Simulation summary

Nb incorporated on the Hf sublattice paired with an O monovacancy (NbHf–VO) in monoclinic HfO2 (P2_1/c, no. 14) (charge -3, spin 1, on the O site with 3 Hf at a mean 2.08 Å, about C1 symmetry, nucleus: O with 3 Hf at 2.07 to 2.15 Å, 2.83 Å from the atom with the most spin) was studied in r2SCAN on HSE06 geometries (remark: the ground state is unsure), where its nuclear quadrupole coupling constant of ¹⁷O equals 1.62 MHz and its local spin population from Voronoi analysis equals 0.025 electrons.
Within DFT (r2SCAN), Cu incorporated on the Ga sublattice paired with Se incorporated on the As sublattice (CuGa–SeAs) in GaAs (charge -1, atom: Cu with 3 As at 2.35 Å and 1 Se at 2.46 Å, part of the defect) is found to have a ground-state partial charge on copper from Bader analysis of 0.23 e.
Within r2SCAN ΔSCF on HSE06 geometries, a Si atom (bonded to 1 H at 1.49 Å and 3 Si at 2.35 to 2.38 Å; 4.2 Å from the defect's centre; 0.9 Å into the Si from the interface) at interstitial H (charge +1; 0.1 Å into the amorphous SiO2 from the interface) in a stack of SiO2 on Si(110) (remark: atoms' shifts narrowly missed their lab check; one small model of the interface; atoms move off their sites; the frozen core made Si's shifts 12% too large in test molecules) is found to have a binding-energy shift of the Si 2p photoemission line from its mean position in the defect-free Si interior of 0.46 eV.
Within hybrid DFT (HSE06), a Ga dangling bond (backed by three N) with added SH near the interface of Al2O3 on Al0.25Ga0.75N(0001) (distance from interface 1 0.8 Å, within Al0.25Ga0.75N, (0001) Ga-face in contact with Al2O3) (remark: one site in one model; its depth differs with its charge) is found to have a net spin polarization N↑ − N↓ in charge state 0 of 0.00 Bohr magnetons.
Within DFT (r2SCAN), Ni substituting for W at the coincidence interface of tetragonal WSi2(110) with Ti-terminated TiN(111) (one solute atom per 0.71 nm², matched at 4:9 surface cells, rotated by 0.2°, TiN strained by 1.2% and 0.4%) (remark: not checked against measurements; an idealized interface, with no sites tried inside the TiN) is found to have a min E_seg vs. substitutional solute in bulk WSi2 (E_seg < 0: segregation favored) of -2.40 eV.
One impact of a neutral 25 eV Ar atom on α-cristobalite SiO2(101) with 4.9 silicon–hydrogen bonds per nm² (normally incident, aimed 0.66 Å from H at height 0.8 Å and 1.16 Å from Si at depth 0.5 Å, substrate temperature 0 K, depths relative to the highest substrate atom, negative above it) was studied in r2SCAN molecular dynamics (remark: the total energy wasn't well conserved; one trajectory, not a mean), where its E_kin of the slab at 218.8 fs equals 6.82 eV and its E_kin of the slab at 542.8 fs equals 4.06 eV.
La diffusion via vacancies in TiSi2 (Cmcm, no. 63) (on the Si site, paired with a V_Si, axes a < c < b) was studied in DFT (r2SCAN) (remark: this method missed its lab check), where its activation energy of diffusion at a fixed vacancy concentration equals -0.24 eV.
Within RPBE//r2SCAN+rVV10, the reaction F(g) → F(surface) on initially bare Si(111), with adatoms and rest atoms (2×2), after adsorbing 5.2 F per nm² (1.53 nm² cell) (remark: r2SCAN+rVV10 missed its lab check on metals; a rebuilt layer, which a real surface needn't reach) is found to have an integral reaction energy at this coverage, averaged from zero coverage of -5.30 eV.
Mn incorporated on the Mg sublattice (MnMg) in ordered Mg0.75Cd0.25Te (P-43m, no. 215) (ordered compound, μ_i set to the pure elements) was studied in r2SCAN+rVV10 with HSE06 band edges (remark: not checked against measurements), where its formation energy with the Fermi level at midgap equals 0.90 eV and its most stable charge state with the Fermi level at midgap equals 0.00 e.
Within hybrid DFT (HSE06), interstitial O near the interface of amorphous Al2O3 on amorphous InGaZnO4 (3.0 Å into the amorphous InGaZnO4 from interface 2, bonded to 1 In + 1 O + 1 Zn at charge 0, bonded to 1 Al + 2 In + 1 Zn at charge -2) (remark: one site in one model; its depth differs with its charge) is found to have a net spin polarization N↑ − N↓ in charge state -1 of 1 Bohr magnetons, a shortest bond distance from the O atom, to a neighbouring Al, charge state -1 of 1.861 Å, a Q(O) from IAO analysis, charge state -1 of -0.59 e and a largest atomic Hirshfeld spin population, on O, charge state -1 of 0.66 Bohr magnetons.
Within DFT-PBEsol, titanium atoms randomly occupying copper lattice sites in Cu (Fm-3m, no. 225) (N_defects/N_sites = 5.8/100) is found to have a DOS at E_F of 0.43 states/(eV atom).
Ga incorporated on the Al sublattice (GaAl) in AlMo3 (Pm-3n, no. 223) (rich limits from the elemental reference phases or the onset of spontaneous vacancy formation, neglecting secondary compound phases) was studied in optB86b-vdW on r2SCAN geometries (remark: not checked against measurements), where its heat of solution of bulk gallium at the Mo-rich limit equals -0.66 eV and its heat of solution of bulk gallium at the Al-rich limit equals 0.25 eV.
Within DFT (r2SCAN), the S-decorated V_N near the interface between SiO2 and the polar GaN surfaces (distance from interface 1 1.3 Å, within GaN, (0001) Ga-face in contact with SiO2) (remark: one site in one model; the defect moves or rebonds away from this site; not checked against measurements) is found to have an E_b(S) at constant q = +1 (vs. free S atom, E_b > 0 means bound) of 5.15 eV.
An O atom (bonded to 2 In and 2 Zn; 3.34 Å from the defect) at an O vacancy (charge +2; the missing O was bonded to 1 In, 1 Ga and 1 Zn; nearest metals In at 2.2 Å, Ga at 2.3 Å, Zn at 2.4 Å, Zn at 3.2 Å and Zn at 3.3 Å) in amorphous In-Ga-Zn oxide (In:Ga:Zn = 1:1:2) was studied in HSE06 on r2SCAN geometries (remark: such values missed their lab check; a learned potential made the glass), where its C_Q (e²qQ/h) of ¹⁷O equals 2.71 MHz.
Within PBE0-D3(BJ)//ωB97X-D3(BJ), gaseous Cu(thd)2 (name: bis(2,2,6,6-tetramethyl-3,5-heptanedionato)copper) (remark: not checked against measurements; a ground state's spin is unsure) is found to have an adiabatic ionisation potential (AIP) of 7.47 eV.
an α-In2Se3-type In2S2Se monolayer ordered S-In-Se-In-S upward (polar initial geometry, 4-coordinated metal lower and 6-coordinated metal upper, then relaxed) was studied in HSE06 on r2SCAN+rVV10 geometries (remark: not checked against measurements; another form is lower than the polar one), where its vertical electric polarisation P_2D (upwards taken as positive) equals -13.40 pC/m and its electrostatic potential difference (top vacuum minus bottom vacuum) equals -1.513 V.